Compound	Space group	System	Functional	Remark	Result
Pb3SnTi2O9	Cm	+0.5% uniaxial strain along [010]	DFT-LDA	doubtful: the cell may not be fully relaxed	average lateral strain -0.138 %
α-GaPO4	P3121	-0.5% uniaxial strain along [11-20]	DFT (PBE)	doubtful	orientationally averaged effective hole mass (harmonic average) 6.872 m₀
Sn2GeSiO8	P2/m	-3% biaxial strain in the (001) plane, other dimensions held	DFT (PBEsol)	-	total (electronic + ionic) dielectric constant 12.0
TiVCN	R3m	-	DFT (PBE)	-	cell volume per atom 9.3 Å³/atom